Task: estimate the rSCAN result for ZnAlGaSiAs₄ (space group No. 82).
Answer: hole effective mass mh* harmonically averaged over directions 0.218 m₀ and ΔE_mix vs. I4̄2m ZnGa₂SiAs₄ and I4̄2m ZnAl₂SiAs₄ 0.957 meV atom⁻¹

Task: estimate the PBEsol result for InAl2As3 (space group Cc).
Answer: hole effective mass mh* harmonically averaged over directions 0.172 m₀, GH 34.90 GPa, Hill Young's modulus EH 89.13 GPa, Poisson's ratio from the Hill-averaged bulk and shear moduli 0.277 and HV (empirical estimate) 5.270 GPa

Task: estimate the r²SCAN+D3(BJ)-ATM result for KLiZnTe₂ (space group No. 119) (remark: doubtful).
Answer: hole effective mass mh* harmonically averaged over directions 0.675 m₀

Q: What does optB88-vdW give for ordered Mg₀.₅Cd₀.₅TiN₂ (space group No. 7)?
A: The hole effective mass mh* harmonically averaged over directions is 1.019 m₀.

Q: What does r2SCAN give for ordered ZnS₀.₄Se₀.₂Te₀.₄ (space group No. 119)?
A: The hole effective mass mh* harmonically averaged over directions is 0.323 m₀.

Q: What does r²SCAN+D3(BJ)-ATM give for ordered MoS₁.₅Te₀.₅ (space group No. 12)?
A: The hole effective mass mh* harmonically averaged over directions is 1.040 m₀.

Task: estimate the rMS-RPBEl result for ordered Cs₂Ba₀.₅Sr₀.₅CdAs₂ (space group No. 121).
Answer: hole effective mass mh* harmonically averaged over directions 3.719 m₀

Task: estimate the r2SCAN result for ordered Sr₁.₅Ca₁.₅Ga₂P₄ (space group No. 5).
Answer: hole effective mass mh* harmonically averaged over directions 0.350 m₀ and ΔE_mix vs. C2/c Sr₃Ga₂P₄ and C2/c Ca₃Ga₂P₄ 8.074 meV atom⁻¹